We ran r2SCAN on r2SCAN+rVV10 geometries on a C atom (in C2H4O; bonded to 3 H and C) of reacted MeCHO (turned into C3H7O (with CH3 from the slab, on Si)) on α-cristobalite SiO2(101) surface with 2.4 OSi(CH3)3 and 2.4 OH groups per nm² (coverage 0.61 × 10¹⁴ cm⁻²) (remark: one of several forms of this termination; other products may be lower) and found that its Bader charge of C (ground state) is -0.04 e, its Bader charge of C (with the core hole, counting its charge) is -1.11 e and its adsorbate's gain of Bader electrons with the core hole (which overstates the charge transfer) is 0.23.